| Formula | Space group | Case | Functional | Lowest optical phonon at the zone centre (negative if imaginary) [cm⁻¹] |
|---|---|---|---|---|
| HfS4Zr | P-4m2, no. 115 | - | DFT (PBE) | -65.43 |
| rocksalt tin monophosphide | Fm-3m, no. 225 | uniaxial strain ε = +1.5% along [001] | DFT (PBEsol) | 82.37 |
| Ba2AgAuAs2 | P-6m2 | - | MACE-MPA-0 (machine-learned potential) | 54.90 |
| PbSiC2 | R3m | - | SevenNet-0 (machine-learned potential) | 139.1 |